Calculated properties

compound & space group & system & functional & remark & result \\
\hline
Au1 La1 S1 Se2 Sr1 & Cmcm & V$_{\mathrm{S}}$ & DD-RSH-CAM & further charges may be stable & (+2/0) level relative to the valence band maximum 0.66 eV; (+2/0) level's depth below the conduction band minimum 1.68 eV; (0/−2) level relative to the valence band maximum 2.20 eV; (0/−2) level's depth below the conduction band minimum 0.14 eV \\
zinc tungsten nitride (ZnWN$_{2}$) & P6$_{3}$/mmc & V$_{\mathrm{N}}$ & DD-RSH-CAM & - & (+1/0) level relative to the valence band maximum 0.29 eV; (+1/0) level's depth below the conduction band minimum 0.55 eV; (0/−1) level relative to the valence band maximum 0.42 eV; (0/−1) level's depth below the conduction band minimum 0.42 eV \\
potassium copper telluride (KCu$_{3}$Te$_{2}$) & C2/m & H$_{\mathrm{i}}$ & HSE & - & (0/−1) level relative to the valence band maximum 0.15 eV; (0/−1) level's depth below the conduction band minimum 1.20 eV \\
calcium indium arsenide (Ca$_{3}$In$_{2}$As$_{4}$) & Pnnm & H$_{\mathrm{i}}$ & HSE & - & (+1/−1) level relative to the valence band maximum 0.65 eV; (+1/−1) level's depth below the conduction band minimum 0.23 eV \\
Al2 O7 Si2 & C2/c & O$_{\mathrm{i}}$ & r²SCAN with HSE06 band edges & - & (+2/+1) level relative to the valence band maximum 0.65 eV \\
Sr3(BO3)P & P63/mmc & B vacancy & HSE & further charges may be stable & (+1/−1) level relative to the valence band maximum 0.45 eV; (−1/−2) level relative to the valence band maximum 1.28 eV \\
chalcostibite CuSbS$_{2}$ & Pnma & S$_{\mathrm{i}}$ & DD-RSH-CAM & - & (+1/0) level relative to the valence band maximum 0.56 eV; (+1/0) level's depth below the conduction band minimum 1.22 eV; (0/−2) level relative to the valence band maximum 1.24 eV; (0/−2) level's depth below the conduction band minimum 0.54 eV \\
Ca4 Ge1 P4 & P4$_{2}$/nmc & O$_{\mathrm{P}}$ & HSE & further charges may be stable & (+1/−1) level relative to the valence band maximum 0.71 eV; (+1/−1) level's depth below the conduction band minimum 0.10 eV \\
amorphous Nb2O5 & - & interstitial Ni, mean over sites & r²SCAN & the same calculation in HSE06 failed its lab check; a learned potential made the glass & (+4/+3) level relative to the valence band maximum 0.44 eV \\
I1 Li2 O6 Sc1 & R3 & V$_{\mathrm{Sc}}$ & HSE & - & (0/−3) level relative to the valence band maximum 1.58 eV; (0/−3) level's depth below the conduction band minimum 3.09 eV \\
barium gold tin sulfide (BaAu$_{2}$SnS$_{4}$) & C222$_{1}$ & Cr$_{\mathrm{Sn}}$ & DD-RSH-CAM & further charges may be stable & (0/−1) level relative to the valence band maximum 0.19 eV; (0/−1) level's depth below the conduction band minimum 1.63 eV; (−1/−2) level relative to the valence band maximum 1.33 eV; (−1/−2) level's depth below the conduction band minimum 0.49 eV \\
O5 S2 Sm2 Ti2 & I4/mmm & Nb$_{\mathrm{Ti}}$ & r²SCAN with HSE06 band edges & further charges may be stable; 4f levels left out & (+1/0) level relative to the valence band maximum 1.97 eV; (+1/0) level's depth below the conduction band minimum 0.01 eV \\